Simulation summary

| formula | space group | functional | result |
|---|---|---|---|
| tetragonal GaZn₂CuTe₄ | I4̄ | r2SCAN+rVV10 | degree of elongation of the equilibrium particle shape 1; area-weighted mean surface energy from the Wulff construction 0.50 J m⁻² |
| monoclinic La₄Ba₃O₉ | Cc | HSE06 | theoretical E_g^dir 5.15 eV; density ρ 6.54 g/cm^3; formation energy with respect to competing phases 50 meV per atom |
| rhombohedral Ca₄N₂HBr | R3̄m | HSE06 | theoretical bandgap 3.25 eV |
| hexagonal Nb₂ScB₆ | P6/mmm | r2SCAN+rVV10 | cell volume per atom 9.4 Å³ per atom |